First-principles data

- Si₀.₅Ge₀.₅(100)(2×1) with two Cl per dimer (one on each atom), etch step H(g) → H (on the site's neighbour Si), with the surface's Ge-Si parted (the first reaction of H• near the Ge-Si back bond of (*Si)2(*SiCl)GeCl), near the site: one Si that starts bonded to Si at 2.34, Ge at 2.39, Ge at 2.40 and Ge at 2.40 Å, 1.22 nm² cell: r²SCAN+rVV10 (remark: one random arrangement of the alloy) ZPE correction to E_ads (before reaction) 0.03 eV, ZPE correction to ΔE_rxn (product relative to separated reactants) 0.19 eV